Computed values

Task: estimate the rev-vdW-DF2 result for BH$_3$ on O-precovered Ru(0001) (quarter monolayer, hcp hollows, 2×2 periodicity) (adsorbed without dissociation, 0.99/nm²) (remark: at best metastable, as a reacted form is lower in r2SCAN+rVV10).
Answer: shortest B(adsorbate)-Ru(surface) bond length 2.18 angstrom